Computed values

Q: What does transition-state theory on rev-vdW-DF2//r2SCAN+rVV10 (no better than guessing on published processes) give for the initial uptake of Mo(CO)6 after the inhibitor pyridine (100 Pa; a full layer wherever it stays) on bare Mo(110) versus amorphous Si3N4 with surface densities of 4.3 nm⁻² NH2 and 4.3 nm⁻² NH (precursor at 10 Pa) (remark: this method missed its lab check on sticking probabilities; first steps on ideal surfaces, not a film's selectivity; one patch of a glass that a learned potential made; the slab has a lower form; this approach missed its lab check on selectivity; uptake on Mo(110) is rough)?
A: The decadic logarithm of the uptake rate ratio r(Mo(110))/r(Si3N4) at 150 °C is -30.3, the decadic logarithm of the uptake rate ratio r(Mo(110))/r(Si3N4) at 250 °C is -25.1 and the decadic logarithm of the uptake rate ratio r(Mo(110))/r(Si3N4) at 350 °C is -21.6.

Q: What does rev-vdW-DF2 give for CO(ads) on NiSi(111) with Ni/Si termination (remark: this method missed its lab check)?
A: The ΔE_ads (negative for stable adsorption) is -1.01 eV and the formation energy relative to CH4(g), H2O(g) and H2(g) is 1.74 eV.

Task: estimate the HSE06 + Boltzmann transport with a constant relaxation time result for tetragonal Ni2SnZr2 (P42/mnm) (r2SCAN structure) (remark: the same calculation in r2SCAN missed its lab check on Hall coefficients for a constant mean free path; the mean Hall coefficient's sign depends on the scattering that is assumed).
Answer: 295 K ordinary Hall coeff. (low field, B along a, − for electrons, + for holes) 7.09 ×10⁻¹⁰ m³/C, low-field ordinary RH (295 K, H ∥ c) 18.7 ×10⁻¹⁰ m³/C and ordinary Hall effect (OHE) coefficient averaged over orientations at 295 K (weak field, negative for electrons) 11.0 ×10⁻¹⁰ m³/C

Task: estimate the B2GP-PLYP-D3(BJ)//ωB97X-D3(BJ) result for the electron-attachment-induced cleavage of vapor-phase TeH(CF3) into neutral Te(CF3) and the atomic hydrogen anion (remark: not checked against measurements).
Answer: reaction threshold energy from thermochemistry at 0 K 2.14 eV

Task: estimate the HSE06 ΔSCF on r2SCAN geometries result for the nearest metal to an H on metal at an O vacancy holding one H (charge -1; with two electrons trapped on metals) in low-density amorphous structure of InGaZnO4 at 4.75 grams per cubic centimetre (remark: not checked against measurements; a learned potential made the glass; without the cell's charged background, about 0.2 eV higher per unit of positive charge; most sites may ionize in a larger cell; some sites include a lasting rearrangement of the glass; most sites are probably less stable than at charge +1).
Answer: Ga 2p binding energy minus its mean value in the defect-free film (averaged over 16 Ga sites) -0.15 eV, Ga 2p CLS (min. of 16 Ga sites, site BE minus average Ga BE in the defect-free film) -0.64 eV and Ga 2p binding energy minus its mean over Ga atoms in the defect-free film, highest of 16 sites where the atom in question is Ga 0.65 eV

Q: What does r2SCAN on HSE06 geometries give for an interstitial H atom complexed with a Pt substitutional in diamond cubic elemental silicon (charge 0, spin 1/2, about Cs symmetry, nucleus: H with 1 Pt at 1.62 Å, part of the defect, 1.62 Å from the atom with the most spin)?
A: The ¹H Fermi contact coupling is -10.2 MHz, the ¹H anisotropic hyperfine constant b (A∥ = a + 2b) is -1.81 MHz and the spin-up minus spin-down electron count in the atom's Voronoi cell is 0.012 electrons.

Q: What does HSE06 on r2SCAN geometries give for a Zn atom (neighbours O at 1.91, 1.91 and 2.06 Å; nearest metal Ga at 2.88 Å; 1.98 Å from the defect) at an O vacancy (charge +1; the missing O was bonded to 1 In, 1 Ga and 2 Zn; nearest metals Ga at 1.9 Å, Zn at 2.0 Å, Zn at 2.3 Å, In at 2.8 Å and Ga at 3.5 Å) in amorphous In-Ga-Zn-O (In:Ga:Zn = 1:3:6) (remark: a learned potential made the glass; this form is never the stable one in HSE06)?
A: The l = 0 component of the spin population in the atom's PAW augmentation sphere is 0.036 electrons, the p-orbital spin population in the atom's PAW sphere is 0.040 electrons and the d-projected spin population within the atomic PAW sphere is 0.008 electrons.

Task: estimate the DD-PBE0 result for oxygen vacancy in amorphous In–Ga–O (In:Ga = 1:5) (180-atom sample no. 2, Fermi level at the conduction band minimum, against ½O2) (remark: a learned potential made the glass; not checked against measurements).
Answer: formation energy of the most stable site plus percolation barrier for migration, charge +2 5.45 eV